- Pb2AgLiI6 [R3, #146], at 6 GPa: r²SCAN+SOC theoretical smallest direct gap 1.992 eV
- ordered AlAs0.25Sb0.75 [P3m1, #156], under uniaxial strain of +3% in the [0001] direction: HSE06 hybrid DFT theoretical smallest direct gap 0.903 eV
- Ag2MgSiSe4 [I-4, #82], keeping the MgAg2SiS4 lattice: DD-RSH-CAM theoretical smallest direct gap 3.163 eV
- TiLa2PbO6 [P21/c, #14]: HSE06 hybrid DFT theoretical smallest direct gap 3.118 eV